| formula | case | theory | remark | result |
|---|---|---|---|---|
| amorphous SiO2 with 4.1 OH per nm² | reaction O-H* + Ru(chd)(CO)3 → O-Ru(CO)3(chd·H)* (Ru(chd)(CO)3 = tricarbonyl(1,3-cyclohexadiene)ruthenium) at a full inhibitor layer of (dimethylamino)trimethylsilane (bound by SiMe3(NMe2) + H* → SiC3H9* + C2H7N; 2.8 per nm²), 1.45 nm² cell | r2SCAN+rVV10 | not checked against measurements; from a constrained structure, not a true saddle; one patch of a glass that a learned potential made; the slab has a lower form | ETS relative to the separated reactants 4.10 eV; energy barrier with respect to the adsorbed state 4.65 eV; inhibitor-induced shift in transition-state energy (inhibited minus uninhibited surface, each at its best site) 4.18 eV |
| bare TiN(100) | reaction [Cl]* + Ru(EtCp)2 → EtCp* + [Cl]Ru(EtCp) (Ru(EtCp)2 = bis(ethylcyclopentadienyl)ruthenium) at a full inhibitor layer of dichlorodimethylsilane (bound by SiMe2Cl2 → SiC2H6Cl* + Cl*; 1.7 per nm²), less one molecule per cell,, 1.78 nm² cell | optB88-vdW//r2SCAN+rVV10 | not checked against measurements | ETS relative to the separated reactants 0.71 eV; energy barrier with respect to the adsorbed state 2.21 eV; ΔEr for non-interacting reactants going to non-interacting products 2.43 eV |
| hydroxylated m-ZrO2(-111) with 4.5 bridging OH/nm² | reaction [C4H8O]H* + MoO2Cl2 → [C4H8O]MoOCl2(OH)* at a full inhibitor layer of butanal (bound by butanal + H* → C4H9O*; 3.0 per nm²), less one molecule per cell,, lateral cell area: 1.33 nm² | r2SCAN+rVV10 | not checked against measurements | ETS relative to the separated reactants 0.05 eV; energy barrier with respect to the adsorbed state 2.28 eV; reaction energy with the products still adsorbed, referenced to the separated reactants -0.20 eV |
| OH-terminated amorphous HfO2 (6.7 OH nm⁻²) | reaction Hf(NMe2)4 → HfC8H24N4(H)* (in which the surface's O-H bond parts, with what it took from the surface in brackets; Hf(NMe2)4 = tetrakis(dimethylamido)hafnium) at a full inhibitor layer of ethanethiol (bound by EtSH + OH* → C2H5S* + H2O; 3.3 per nm²), lateral cell area: 1.19 nm² | r2SCAN+rVV10 | not checked against measurements; an unconfirmed saddle; one patch of a glass that a learned potential made | ETS relative to the separated reactants -0.70 eV; energy barrier with respect to the adsorbed state 0.17 eV; inhibitor-induced shift in transition-state energy (inhibited minus uninhibited surface, each at its best site) 1.75 eV |
| amorphous Si3N4, surface groups: 4.3 NH2/nm² + 4.3 NH/nm² | reaction N-H* + HfI4 → N-HfI3* + HI at a full inhibitor layer of acetylacetone (enol) (bound by Hacac + NH2* → C5H7O2* + NH3; 3.4 per nm²), lateral cell area: 1.16 nm² | r2SCAN+rVV10 | not checked against measurements; from a constrained structure, not a true saddle; its edge-sharing tetrahedra may be unusually reactive; one patch of a glass that a learned potential made; other bonds change too; the slab has a lower form | ETS relative to the separated reactants 4.24 eV; energy barrier with respect to the adsorbed state 5.78 eV; inhibitor-induced shift in transition-state energy (inhibited minus uninhibited surface, each at its best site) 5.59 eV |
| clean (0001) surface of cobalt | reaction MoO2Cl2 → MoO2Cl* + Cl* at a full inhibitor layer of acetylacetone (enol) (bound by Hacac → C5H7O2* + ½ H2; 2.7 per nm²), lateral cell area: 1.47 nm² | rev-vdW-DF2//r2SCAN+rVV10 | not checked against measurements; the top may be a constrained point on the way into the layer | ETS relative to the separated reactants 0.04 eV |
| bare W(110) | reaction WCl5 → WCl4* + Cl* at a full inhibitor layer of acetylacetone (enol) (bound by Hacac → C5H7O2* + ½ H2; 2.7 per nm²), less one molecule per cell,, 1.48 nm² cell | rev-vdW-DF2//r2SCAN+rVV10 | not checked against measurements | ETS relative to the separated reactants -5.37 eV; energy barrier with respect to the adsorbed state 0.25 eV; reaction energy with the products still adsorbed, referenced to the separated reactants -5.38 eV |
| OH-terminated amorphous Al2O3 (7.2 OH nm⁻²) | reaction Mo(cht)(CO)3 → Mo(cht)(CO)2* + CO (Mo(cht)(CO)3 = tricarbonyl(cycloheptatriene)molybdenum) at a full inhibitor layer of acetic acid (bound by AcOH + OH* → C2H3O2* + H2O; 5.4 per nm²), less one molecule per cell,, lateral cell area: 1.11 nm² | ωB97M-V//r2SCAN+rVV10 | not checked against measurements; a spectator ligand has slipped on or left its metal; one patch of a glass that a learned potential made; the reference layer relaxed to a lower form; the slab has a lower form | ETS relative to the separated reactants 1.44 eV; energy barrier with respect to the adsorbed state 2.42 eV; inhibitor-induced shift in transition-state energy (inhibited minus uninhibited surface, each at its best site) 1.26 eV; reaction energy with the products still adsorbed, referenced to the separated reactants 1.30 eV; ΔEr for non-interacting reactants going to non-interacting products 1.25 eV |
| hydrogenated amorphous silicon carbon nitride (SiCN:H) with 21 at.% H (model composition Si46N32C26H28) | reaction Si-C + H2O → Si-OH + H-C of one molecule with one Si-C bond, a single 1.92 Å bond, picked for its low TS energy, between the attacked Si (bound to 2 N, 2 C) and the leaving C (bound to 1 H, 3 Si, angles to the bond 84°, 111°, 113°) | PBE0-D3(BJ) on r2SCAN+rVV10 geometries | barely checked against measurements; the glass is a bond-switching model; other bonds change too; this glass's gap and easiest reactions may be those of defects; probably about 0.2 eV too low, to judge by coupled cluster on molecules; the highest of 2 saddles; a higher saddle may lie on the way; counted from a lower form of the glass | transition state energy ETS (referenced to the free gas and pristine glass) 0.43 eV |
| clean (111) surface of copper | reaction Ru(EtCp)2 → C14H17Ru* + H* (by C-H scission; Ru(EtCp)2 = bis(ethylcyclopentadienyl)ruthenium) at a full inhibitor layer of acetylacetone (enol) (bound by Hacac → C5H7O2* + ½ H2; 2.7 per nm²), less one molecule per cell,, lateral cell area: 1.48 nm² | r2SCAN+rVV10 | not checked against measurements; the inhibitors move aside, over an unknown barrier | ETS relative to the separated reactants 0.82 eV; energy barrier with respect to the adsorbed state 1.86 eV; inhibitor-induced shift in transition-state energy (inhibited minus uninhibited surface, each at its best site) 0.87 eV; reaction energy with the products still adsorbed, referenced to the separated reactants 0.32 eV |
| Hf2Si2O5N2 in the amorphous state | reaction Si-O + HF → Si-F + H-O of one molecule with one Si-O bond, at one 1.6 Å bond picked for a low transition state, with the attacked Si bonded to 3 O and 1 N, and the leaving O to 1 Si and 1 Hf at an angle of 137° to the bond | PBE0-D3(BJ) on r2SCAN+rVV10 geometries | barely checked against measurements; a learned potential made the glass; other bonds change too; probably about 0.2 eV too low, to judge by coupled cluster on molecules; the search is unsure in glasses with a metal; the highest of 2 saddles; the attacked bond doesn't fully break | transition state energy ETS (referenced to the free gas and pristine glass) -0.34 eV |
| amorphous MoO3 with 4.1 OH/nm² (model of the native oxide on Mo) | reaction O-[C3H9Si]* + HfCl4 → O-HfCl3* + [C3H9Si]Cl at a full inhibitor layer of (dimethylamino)trimethylsilane (bound by SiMe3(NMe2) + H* → SiC3H9* + C2H7N; 2.7 per nm²), lateral cell area: 1.46 nm² | HSE06-D3(BJ)//r2SCAN+rVV10 | not checked against measurements; an unconfirmed saddle; one patch of a glass that a learned potential made | ETS relative to the separated reactants 0.70 eV; energy barrier with respect to the adsorbed state 1.64 eV |